Simulation summary

| Formula | Symmetry | Theory | Result |
|---|---|---|---|
| Mn1 Ni1 O8 S2 | P-3m1 | HSE12s | elastic modulus C44 35.98 GPa; largest local magnetic moment (spin contribution) 4.644 μ_B; Hill-averaged Poisson ratio 0.312; polycrystalline longitudinal sound velocity 6.614 km s⁻¹; S-wave velocity of the polycrystalline material 3.456 km s⁻¹; Θ_D (elastic) 510.3 K |
| Co1 Ga1 Mn1 | I4mm | PET-OMat-S (machine-learned potential) | elastic modulus C44 83.03 GPa; Hill-averaged Poisson ratio 0.326 |
| As1 Cu1 N2 | I-42d | PET-OMAD-S (machine-learned potential) | elastic modulus C44 80.83 GPa; Hill-averaged Poisson ratio 0.326; polycrystalline longitudinal sound velocity 6.306 km s⁻¹; S-wave velocity of the polycrystalline material 3.203 km s⁻¹; Θ_D (elastic) 478.0 K |
| B1 Ga1 Ir3 | R-3m | MACE-MPA-0 (machine-learned potential) | elastic modulus C44 54.18 GPa; Hill-averaged Poisson ratio 0.327; polycrystalline longitudinal sound velocity 4.525 km s⁻¹; S-wave velocity of the polycrystalline material 2.295 km s⁻¹; Θ_D (elastic) 318.9 K |
| Ca1 Ge2 Sc1 Zn2 | P-3m1 | MACE-MPA-0 (machine-learned potential) | elastic modulus C44 44.12 GPa; Hill-averaged Poisson ratio 0.231; polycrystalline longitudinal sound velocity 4.813 km s⁻¹; S-wave velocity of the polycrystalline material 2.847 km s⁻¹; Θ_D (elastic) 346.7 K |
| K2BrI | P4/mmm | PET-OMat-S (machine-learned potential) | elastic modulus C44 4.30 GPa; Hill-averaged Poisson ratio 0.267; polycrystalline longitudinal sound velocity 2.677 km s⁻¹; S-wave velocity of the polycrystalline material 1.509 km s⁻¹; Θ_D (elastic) 143.3 K |
| C1 Ir2 Ni4 Sn2 | P4/mmm | MACE-MPA-0 (machine-learned potential) | elastic modulus C44 54.39 GPa; Hill-averaged Poisson ratio 0.368; polycrystalline longitudinal sound velocity 4.595 km s⁻¹; S-wave velocity of the polycrystalline material 2.097 km s⁻¹; Θ_D (elastic) 298.7 K |
| Hf1 N4 Ti3 V8 | I4mm | PET-OMat-S (machine-learned potential) | elastic modulus C44 53.15 GPa; Hill-averaged Poisson ratio 0.326; polycrystalline longitudinal sound velocity 6.678 km s⁻¹; S-wave velocity of the polycrystalline material 3.392 km s⁻¹; Θ_D (elastic) 492.7 K |
| Mg3 Mn3 Se2 Te4 | P3m1 | MACE-MPA-0 (machine-learned potential) | elastic modulus C44 9.64 GPa; Hill-averaged Poisson ratio 0.356; polycrystalline longitudinal sound velocity 3.645 km s⁻¹; S-wave velocity of the polycrystalline material 1.725 km s⁻¹; Θ_D (elastic) 183.5 K |
| Co2 Pd1 Sn4 | R-3m | PET-OMat-S (machine-learned potential) | elastic modulus C44 63.08 GPa; Hill-averaged Poisson ratio 0.323; polycrystalline longitudinal sound velocity 4.263 km s⁻¹; S-wave velocity of the polycrystalline material 2.180 km s⁻¹; Θ_D (elastic) 270.8 K |
| Fe2 Ge1 Mn4 Si1 | P-4m2 | MACE-MPA-0 (machine-learned potential) | elastic modulus C44 132.2 GPa; Hill-averaged Poisson ratio 0.260; polycrystalline longitudinal sound velocity 5.724 km s⁻¹; S-wave velocity of the polycrystalline material 3.262 km s⁻¹; Θ_D (elastic) 480.4 K |
| Nb6 Ti7 | R-3m | SevenNet-l3i5 (machine-learned potential) | elastic modulus C44 9.85 GPa; Hill-averaged Poisson ratio 0.430; polycrystalline longitudinal sound velocity 4.713 km s⁻¹; S-wave velocity of the polycrystalline material 1.646 km s⁻¹; Θ_D (elastic) 211.8 K |